Computed values

Calculations on rhombohedral LaSrSbTe (R3m) with r2SCAN+rVV10 yield a rate of change of the band gap with pressure of -60.9 meV/GPa, a computed volumetric deformation potential of the energy gap of 2.68 eV, a computed aV (lowest direct gap) of 2.33 eV and an inverse volume compressibility of 44.0 GPa. Calculations on rhombohedral Al2CaSb2O7 (R32) with DFT (r2SCAN) yield a rate of change of the band gap with pressure of -41.8 meV/GPa, a computed volumetric deformation potential of the energy gap of 2.80 eV, a computed aV (lowest direct gap) of 1.47 eV and an inverse volume compressibility of 66.9 GPa. Calculations on CsLuS2 (R-3m) with r2SCAN+rVV10 yield a rate of change of the band gap with pressure of -50.8 meV/GPa, a computed volumetric deformation potential of the energy gap of 2.54 eV, a computed aV (lowest direct gap) of 1.64 eV and an inverse volume compressibility of 49.9 GPa. With r2SCAN+U, we obtain for monoclinic TiOF (P2/m) a rate of change of the band gap with pressure of -21.0 meV/GPa, a computed volumetric deformation potential of the energy gap of 3.67 eV, a computed aV (lowest direct gap) of 1.16 eV, a volume scaling exponent of the magnetic moment of 1.02 and an inverse volume compressibility of 175 GPa. Calculations on orthorhombic Co2O3F (Cmce) with r2SCAN+U yield a rate of change of the band gap with pressure of -9.8 meV/GPa, a computed volumetric deformation potential of the energy gap of 1.87 eV, a computed aV (lowest direct gap) of 4.43 eV, a volume scaling exponent of the magnetic moment of 0.37 and an inverse volume compressibility of 191 GPa. With r2SCAN+rVV10, we obtain for hexagonal MoW2Te2Se4 (P-6m2) a rate of change of the band gap with pressure of 15.7 meV/GPa, a computed volumetric deformation potential of the energy gap of -0.52 eV, a computed aV (lowest direct gap) of -1.63 eV and an inverse volume compressibility of 33.5 GPa. With DFT (r2SCAN), we obtain for cubic LuBa2SbO6 (Fm-3m) a rate of change of the band gap with pressure of 79.2 meV/GPa, a computed volumetric deformation potential of the energy gap of -11.8 eV, a computed aV (lowest direct gap) of -11.8 eV and an inverse volume compressibility of 149 GPa. Calculations on monoclinic MnSb4Se7 (Cm) with r2SCAN+rVV10 yield a rate of change of the band gap with pressure of -35.2 meV/GPa, a computed volumetric deformation potential of the energy gap of 0.98 eV, a computed aV (lowest direct gap) of 0.98 eV, a volume scaling exponent of the magnetic moment of 0.03 and an inverse volume compressibility of 27.9 GPa. With DFT (r2SCAN), we obtain for Ba3WO6 (C2/m) a rate of change of the band gap with pressure of 10.7 meV/GPa, a computed volumetric deformation potential of the energy gap of -1.07 eV, a computed aV (lowest direct gap) of -2.07 eV and an inverse volume compressibility of 99.6 GPa. With r2SCAN+rVV10, we obtain for monoclinic SnAg2BaSe2S2 (C2) a rate of change of the band gap with pressure of -60.1 meV/GPa, a computed volumetric deformation potential of the energy gap of 2.24 eV and an inverse volume compressibility of 37.3 GPa. Experiment gives GeO2 (rutile, P42/mnm) a bulk modulus of 265 GPa (single crystal, isothermal, K' assumed 4, diamond anvil cell XRD). With DFT (r2SCAN), we obtain for orthorhombic GeO2 (Ama2) a rate of change of the band gap with pressure of 25.1 meV/GPa, a computed volumetric deformation potential of the energy gap of -0.75 eV, a computed aV (lowest direct gap) of -2.28 eV and an inverse volume compressibility of 29.8 GPa. Calculations on orthorhombic AgF2 (Cmce) with DFT (r2SCAN) yield a rate of change of the band gap with pressure of -12.8 meV/GPa, a computed volumetric deformation potential of the energy gap of 0.63 eV, a computed aV (lowest direct gap) of -0.11 eV, a volume scaling exponent of the magnetic moment of -0.32 and an inverse volume compressibility of 49.5 GPa. Calculations on tetragonal GaAgSiS4 (I-4) with DFT (r2SCAN) yield a rate of change of the band gap with pressure of 95.4 meV/GPa, a computed volumetric deformation potential of the energy gap of -4.15 eV, a computed aV (lowest direct gap) of -3.69 eV and an inverse volume compressibility of 43.5 GPa. Calculations on C7H6AgNO2 (Pna21) with r2SCAN+rVV10 yield a rate of change of the band gap with pressure of -72.2 meV/GPa, a computed volumetric deformation potential of the energy gap of 1.21 eV, a computed aV (lowest direct gap) of 0.90 eV and an inverse volume compressibility of 16.8 GPa. Calculations on rhombohedral ReLi2Cl6 (R-3) with r2SCAN+rVV10 yield a rate of change of the band gap with pressure of -61.0 meV/GPa, a computed volumetric deformation potential of the energy gap of 1.06 eV, a computed aV (lowest direct gap) of 0.86 eV, a volume scaling exponent of the magnetic moment of 0.06 and an inverse volume compressibility of 17.5 GPa. With r2SCAN+rVV10, we obtain for C8H10Cl2O4Pb2 (P21/c) a rate of change of the band gap with pressure of 16.8 meV/GPa, a computed volumetric deformation potential of the energy gap of -0.38 eV, a computed aV (lowest direct gap) of -0.38 eV and an inverse volume compressibility of 22.9 GPa.